HSE06 run on InScO3(11-20) surface (P3m1, No. 156), slab thickness = 11.8 Å finished: valence band maximum below the vacuum level = 6.1 eV
PBE+D3(BJ) run on In6Se5S (Cm, No. 8), 2D slab, 1-layer (remark: doubtful) finished: valence band maximum below the vacuum level = 6.1 eV
r2SCAN run on SnPb2S3(1 0 0) surface (Immm, No. 71), slab thickness = 8.3 Å finished: valence band maximum below the vacuum level = 4.5 eV
PBE run on Sr2SeS(1 1 0) surface (P4/mmm, No. 123), slab thickness = 9.3 Å finished: valence band maximum below the vacuum level = 4.5 eV
PBE run on BiSbSTe2, 2D slab (remark: doubtful) finished: valence band maximum below the vacuum level = 4.9 eV
r2SCAN run on PbSnO2(11-20) surface (R3m, No. 160), slab thickness = 7.6 Å finished: valence band maximum below the vacuum level = 4.8 eV
r²SCAN+rVV10 run on HfSe2, 2D slab finished: valence band maximum below the vacuum level = 5.9 eV
r²SCAN+rVV10 run on chromatite (CaCrO4), (1 1 0) surface, slab thickness = 5.2 Å (remark: doubtful) finished: valence band maximum below the vacuum level = 7.8 eV